DFT results

La₆FeNiIn₂ (space group I4mm, tetragonal); r2SCAN meta-GGA; theoretical band-gap energy 0.00 eV
YInSn (space group Cmcm, orthorhombic); r2SCAN meta-GGA; theoretical band-gap energy 0.00 eV
Ba₂Cu₂GaF₁₂ (space group P1̄, triclinic); HSE06 hybrid DFT; theoretical band-gap energy 0.80 eV
monoclinic AlNbO₄; GW (G₀W₀@r2SCAN); theoretical band-gap energy 5.44 eV
MgVB₁₄ (space group Imma, orthorhombic); HSE06 hybrid DFT; theoretical band-gap energy 0.00 eV
Ca₃(BO₃)P (space group P6₃/mmc, hexagonal); HSE06 hybrid DFT; theoretical band-gap energy 3.30 eV
Pu₂SeS₂ (space group Immm, orthorhombic); r2SCAN+rVV10; theoretical band-gap energy 0.77 eV
Li₂UZrO₆ (space group R3, rhombohedral); HSE06 hybrid DFT; theoretical band-gap energy 3.90 eV
TmAuGe (space group P6₃mc, hexagonal); HSE06 hybrid DFT (remark: 4f levels left out); theoretical band-gap energy 0.00 eV
Sr2InO3F (space group P4/nmm); r2SCAN meta-GGA; theoretical band-gap energy 2.73 eV
TaHSeS (space group R3m, rhombohedral); HSE06 hybrid DFT; theoretical band-gap energy 2.47 eV
RaPbSn (space group P3m1, trigonal); HSE06 hybrid DFT; theoretical band-gap energy 0.10 eV